Calculated properties

We ran RPBE-D3//r²SCAN+rVV10 on CF3CH2OH adsorbate on a hydroxylated α-Al2O3(0001) surface with a bridging OH coverage of 15.3 per nm² (coverage 0.73 per nm², intact) (remark: not checked against measurements) and found that its adsorption energy (negative if bound) is -0.82 eV.
We ran rev-vdW-DF2//r²SCAN+rVV10 on SF6 precursor or reactant on an unpassivated monoclinic ZrO2(-111) surface (coverage 0.75 per nm², intact) (remark: not checked against measurements) and found that its adsorption energy (negative if bound) is -0.28 eV.